Computed values

We ran HSE06 with spin-orbit coupling on HfO$_{6}$Pb$_{2}$Ti [P4mm, #99] and found that its overall single-axis fraction of the CBM spin texture (HSE06) is 50 %, its valence-band-edge valley splitting calculated with HSE06 is 0.000 meV and its HSE06 lowest direct band gap minus fundamental band gap, both including spin–orbit coupling is 0.42 eV.
When KTaS3 [P21] is calculated with HSE06 with spin-orbit coupling, the overall single-axis fraction of the CBM spin texture (HSE06) is 93 %, the valence-band-edge valley splitting calculated with HSE06 is 0.000 meV and the HSE06 lowest direct band gap minus fundamental band gap, both including spin–orbit coupling is 0.00 eV.